aqueous-phase hydrolysis of the Mo-O linkage by water in the MoO2(OH)-OMoO2OH cluster representing MoO3, 3 further explicit waters, in pure water, hydrolysis | ωB97M-V/SMD//B3LYP-D4 (remark: this method missed its lab check; includes the metal's uptake of water; the metal may hold too few waters; forms with a further bridge, which can be much lower, were left out) | electronic complexation energy (reactant complex minus separated reactants) -77.9 kJ mol⁻¹ | E_elec(PC) rel. to isolated reactants -58.4 kJ mol⁻¹
wet-etch step in which aqueous F⁻ breaks the Si-O bond of the SiO2 cluster model SiF3-OSiH3, no further explicit waters, etchant at 1 mol/L, associative path | ωB97M-V/SMD//B3LYP-D4 (remark: this method missed its lab check; with so few waters the separated reactants lie too high, so the etchant seems too reactive) | electronic complexation energy (reactant complex minus separated reactants) -4.0 kJ mol⁻¹ | relative electronic energy of the adduct intermediate (separated reactants set to zero) -147.1 kJ mol⁻¹ | E_elec(PC) rel. to isolated reactants 12.2 kJ mol⁻¹
aqueous reaction Si(CH3)F2-OSiH3 + H2O (Si–O cleavage, low-k organosilicate cluster model), 3 further explicit waters, in pure water, associative path | ωB97M-V/SMD//B3LYP-D4 (remark: this method missed its lab check) | electronic complexation energy (reactant complex minus separated reactants) -21.3 kJ mol⁻¹ | ΔE‡_el (separated reactants → TS1, Si-O bond formation) -7.6 kJ mol⁻¹ | relative electronic energy of the adduct intermediate (separated reactants set to zero) -12.1 kJ mol⁻¹ | ΔE_el(TS2, Si–O cleavage + 3 H transfers) vs. separated reactants 28.3 kJ mol⁻¹ | E_elec(PC) rel. to isolated reactants -16.9 kJ mol⁻¹
Si-H bond cleavage in Si(SiH3)3-H (Si cluster model) by aqueous F⁻, no further explicit waters, etchant at 1 mol/L, associative path | ωB97M-V/SMD//B3LYP-D4 (remark: this method missed its lab check; with so few waters the separated reactants lie too high, so the etchant seems too reactive) | electronic complexation energy (reactant complex minus separated reactants) -33.1 kJ mol⁻¹ | relative electronic energy of the adduct intermediate (separated reactants set to zero) -49.6 kJ mol⁻¹ | E_elec(PC) rel. to isolated reactants 54.8 kJ mol⁻¹